Mg4Pt2PdCu (R-3m)
functional: SOGGA11
formation energy: -0.66 eV/atom

Al₄Te₄BrClI₂ (P1)
functional: LDA
remark: doubtful: it includes the strain energy of another functional's geometry
formation energy: -0.77 eV/atom

Sc₂Te (P6₃mc)
functional: MS-B86bl
formation energy: -0.62 eV/atom

InNi₄Cu (P6̄m2)
functional: PBEsol
formation energy: 0.08 eV/atom